formula & symmetry & method & result \\
\hline
potassium barium tantalum oxide KBa$_3$TaO$_6$ & R$\bar{3}$c, #167 & r²SCAN & formation energy -2.9 eV per atom \\
intermetallic Th$_2$Pd$_2$In & P4/mbm, #127 & r²SCAN & permittivity at 633 nm (ε1) -1.7; permittivity at 633 nm (ε2) 19 \\